gaseous 1-C4H8, name: 1-butene
functional: r2SCAN-D4//ωB97X-D3(BJ)
remark: this method's mean absolute error is over its lab check's limit
vertical ionization energy: 9.52 eV

beta-trisilicon tetranitride in P6<sub>3</sub>/m, hexagonal, N interstitial, total magnetization (μB): 1 for q = +2, 0 for q = +1
functional: DFT (r2SCAN)
remark: one charge would lose its carrier to a band; such energies were too low in their lab check
vertical transition energy for radiative electron capture, initial charge state +2: 4.16 eV
E<sub>abs</sub> for hole photoemission to the valence band from q = +2 (vertical): 0.82 eV

4H-carborundum, Si-site Ti, 4H polytype, charge -1, spin 1/2, on the quasi-cubic site of Si, about C1 symmetry, nucleus: Si with 4 C at 1.83 to 1.90 Å, 3.08 Å from the atom with the most spin, mean of 2 alike
functional: hybrid DFT (HSE06)
remark: not fully relaxed; sensitive to the k-mesh; rough, as it's sensitive to the k-mesh; the isotropic part lacks core polarization
²⁹Si principal hyperfine coupling constant (smallest in magnitude): -29.0 MHz
²⁹Si hyperfine parameter A<sub>2</sub> (principal values ordered by magnitude): -29.5 MHz
largest-magnitude principal value of the ²⁹Si hyperfine tensor: -32.3 MHz

gaseous HfF, name: hafnium monofluoride
functional: ωB97M-V//ωB97X-D3(BJ)
remark: not checked against measurements; includes a large, rough spin-orbit shift; more diffuse functions might bind the anion more; the ion is at best metastable
vertical photodetachment energy of the anion: 0.04 eV

zinc-blende SiC (3C, F-43m) containing 7.6×10²⁰ N atoms/cm³ in place of 1.56% of the C atoms, neutral dopants on a regular lattice, r2SCAN cell of the dopant-free crystal, SOC off
functional: LAK on r2SCAN geometries
remark: not checked against measurements
E<sub>V</sub>(doped) − E<sub>V</sub>(undoped) with the host cores aligned: -0.028 eV
band-unfolding weight of the VBM state: 97 %
projection of the VBM state onto N: 0.3 %
conduction-band shift ΔE<sub>c</sub> relative to the undoped crystal, aligned at the host cores: -0.059 eV
CBM spectral weight: 99 %
percentage contribution of nitrogen to the conduction band minimum (CBM): 0.8 %

[Sn(C<sub>2</sub>H<sub>8</sub>NO)(OH)(H<sub>2</sub>O)<sub>3</sub>]²⁺ in aqueous solution, roughly square pyramidal, singlet, ligand bound by 1 alcohol OH, protonated at amine N and coordinated alcohol O; ligand, in any protonation state: ethanolamine
functional: ωB97M-V/SMD//B3LYP-D4 with no outer waters
Wiberg bond order from Sn to the ligand's alcohol OH: 0.26
Sn–hydroxido Wiberg BO: 0.61
lowest Sn–H2O bond order (Wiberg): 0.11
largest Wiberg index between tin and any aqua ligand: 0.28

aqueous conversion of [Y(C2H5O7P2)(OH)(H2O)6]⁻ (dodecahedral, singlet, ligand bound by 1 phosphoryl O, protonated at alcohol O and phosphoryl O) to [Y(C2H5O7P2)(OH)(H2O)4]⁻ (dodecahedral, singlet, ligand bound by 3 phosphoryl O, protonated at alcohol O and phosphoryl O), balanced by liquid water; ligand, in any protonation state: 1-hydroxyethane-1,1-diphosphonate
functional: PBE0-D3(BJ)/SMD//B3LYP-D4 with no outer waters
remark: not checked against measurements
ΔG° at 25 °C: -14.5 kJ/mol

rutile TiO<sub>2</sub> supercell (8 formula units) containing 1 oxygen vacancy and 2 Al substituting for Ti, lowest-energy configuration found, (110) film under +1% biaxial strain, space group Cm, ideal rutile axes with a ≤ b
functional: PBEsol on r2SCAN+rVV10 geometries
remark: not checked against measurements
average Born effective charge of Al along the a axis: 3.46 e
mean Born charge of aluminum in the b direction: 3.46 e
mean Z*<sub>cc</sub>(Al): 3.53 e
average Born effective charge of Ti along the a axis: 5.24 e
mean Born charge of titanium in the b direction: 5.24 e
mean Z*<sub>cc</sub>(Ti): 6.39 e